At the r2SCAN level, Al₄Ba₂IrPt (Amm2) shows a permittivity at 633 nm (ε1) of -2.6 and a permittivity at 633 nm (ε2) of 8.6.
According to r2SCAN, PtRuTi (Amm2) has a permittivity at 633 nm (ε1) of 9.9 and a permittivity at 633 nm (ε2) of 39.
According to r2SCAN, Mg₉Pd₃Sr (C2/m) has a permittivity at 633 nm (ε1) of -15 and a permittivity at 633 nm (ε2) of 8.3.
According to r2SCAN, Al₂ScSi (I4/mmm) has a permittivity at 633 nm (ε1) of 3.5 and a permittivity at 633 nm (ε2) of 29.
According to r2SCAN, ZrAl3-type MgPd₃ has a permittivity at 633 nm (ε1) of -8.3 and a permittivity at 633 nm (ε2) of 20.
At the r2SCAN level, AsHoS (Pnma) shows a permittivity at 633 nm (ε1) of -1.4 and a permittivity at 633 nm (ε2) of 13.
According to r2SCAN, IrSSe₂Y₄ (Imma) has a permittivity at 633 nm (ε1) of 5.2 and a permittivity at 633 nm (ε2) of 2.4.
At the r2SCAN level, CaGe₂Pd₄Y (P6̄m2) shows a permittivity at 633 nm (ε1) of -3.2 and a permittivity at 633 nm (ε2) of 6.4.
At the r2SCAN level, ErGaZn (P6₃/mmc) shows a permittivity at 633 nm (ε1) of -6.3 and a permittivity at 633 nm (ε2) of 14.
At the r2SCAN level, YFeRuB2 (I-4m2) shows a permittivity at 633 nm (ε1) of 4.6 and a permittivity at 633 nm (ε2) of 15.
At the r2SCAN level, BCaCo₂Si (I4mm) shows a permittivity at 633 nm (ε1) of 0.99 and a permittivity at 633 nm (ε2) of 13.
At the r2SCAN level, BCoNTh (P4/nmm) shows a permittivity at 633 nm (ε1) of 2.9 and a permittivity at 633 nm (ε2) of 13.